Zn9Ir2Sr [I41/amd]
functional: DFT (r2SCAN)
formation enthalpy: -0.3 eV per atom

InCrTe2 [P-3m1]
functional: r2SCAN+rVV10
net magnetization: 0.0 μ_B/atom

Cr(NH3)2HP2O7·3H2O [P-1]
functional: r2SCAN+U+rVV10
pressure coefficient of the band gap dE_g/dP: 77.1 meV/GPa
calculated band-gap deformation potential dE_g/d ln V: -1.86 eV
calculated slope of the minimum direct gap vs. ln(V/V0): -1.84 eV
volume scaling exponent of the magnetic moment: 0.00
incompressibility K: 24.1 GPa

GdLiTe2 [R-3m]
functional: r2SCAN+rVV10
bulk modulus B: 36 GPa

VHfO4 [I41md]
functional: r2SCAN+U shifted to the HSE06 gap
calculated E_onset − Eg: 0.14 eV
direct optical absorption onset E_onset at 10 μm⁻¹: 3.97 eV
direct absorption coefficient at 589 nm: 0.00 per μm
ideal PCE at 0.5 μm absorber thickness (direct transitions only): 10.2 %

PtRh [I41/amd]
functional: DFT (r2SCAN)
formation enthalpy: 0.0 eV per atom

Sc2NiGeSi [C2/m]
functional: DFT (r2SCAN)
Ni–Si nearest-neighbor distance: 2.28 Å
Ni–Ge nearest-neighbor distance: 2.45 Å
Sc–Ge nearest-neighbor distance: 2.73 Å
Sc–Si nearest-neighbor distance: 2.76 Å

Ti8NiRh3 [P4/mmm]
functional: DFT (r2SCAN)
remark: metallic, and in good metals electrons carry most of the heat
bulk/shear modulus ratio: 2.01
longitudinal sound velocity: 6.36 km/s
shear wave velocity: 3.48 km/s
Debye sound velocity vD: 3.88 km/s
θ_Debye: 468 K
lower limit of lattice thermal conductivity: 1.2 W/m-K

Y2Se2S [C2/m]
functional: r2SCAN+SOC
r2SCAN Eg w/ SOC: 1.73 eV

Zn5V4 [I4/mmm]
functional: r2SCAN+SOC
magnetic anisotropy energy density: 0.10 MJ/m³
E_MCA: 0.020 meV per magnetic atom

HgCs2B9Se9 [P-1]
functional: DFT (r2SCAN)
bulk/shear modulus ratio: 2.57
longitudinal sound velocity: 2.17 km/s
shear wave velocity: 1.10 km/s
Debye sound velocity vD: 1.23 km/s
θ_Debye: 124 K
lower limit of lattice thermal conductivity: 0.28 W/m-K

NbRbOBr2Cl2 [C2]
functional: r2SCAN+rVV10
electron effective mass: 2.50 mₑ

Ag2Ca5Si2 [Cmce]
functional: DFT (r2SCAN)
reflectance at a wavelength of 450 nm: 55 %
reflectance at a wavelength of 550 nm: 38 %
reflectance at a wavelength of 633 nm: 43 %
reflectance at a wavelength of 650 nm: 44 %

Pd6Fe3Cr [P21/m]
functional: DFT (r2SCAN)
DOS at EF: 0.66 per eV per atom

KIBr4 [I4/mcm]
functional: r2SCAN+rVV10
electron effective mass in the ab plane: 0.95 mₑ
electron m* (∥ c): 0.33 mₑ

(NH4)3KCu2Cl8·4H2O [P-4]
functional: r2SCAN+rVV10 shifted to the HSE06 gap
direct optical absorption onset E_onset at 1 μm⁻¹: 3.93 eV
calculated E_onset − Eg: 0.44 eV
direct optical absorption onset E_onset at 10 μm⁻¹: 4.04 eV
direct absorption coefficient at 589 nm: 0.00 per μm
ideal PCE at 0.5 μm absorber thickness (direct transitions only): 0.1 %